First-principles data

| Formula | Space group | Case | Theory | Distance from tungsten to the furthest atom in its first coordination sphere [angstrom] | Average strain perpendicular to the loading direction [%] |
|---|---|---|---|---|---|
| PbWS<sub>2</sub>Se<sub>2</sub> | P2/m | -1.6% [001] uniaxial strain | rev-vdW-DF2 | 2.510 | 0.636 |